{"formula": "SiTeZr", "case": "ultrathin sheet, uniaxial Δa/a_0 = +2%, with a the shortest lattice vector", "xc": "DFT (r2SCAN)", "σ_2D (uniaxial, tensile positive) [N/m]": 3.520}